Calculated properties

* Si, pair made of a Bi substitutional and a Te substitutional (Bi_Si–Te_Si), net spin 0 μB at charge +3 and 1 μB at charge +2: HISS (remark: one charge is never the lowest (negative U); the pair isn't bound at some charges) configuration-coordinate difference ΔQ between the q = +3 and q = +2 equilibrium geometries 3.20 amu^½ Å, largest atom displacement on changing charge state, +3/+2 0.24 Å